1. m-zirconium oxide, (100) plane strained biaxially by -0.8%: DFT-PBE longest distance from Zr to its first shell of neighbours 2.273 Å, strain normal to the (100) plane 0.605 %
2. tetragonal NiFeN (P4/mmm, no. 123): DFT-PBEsol magnetic moment 0.76 μB per atom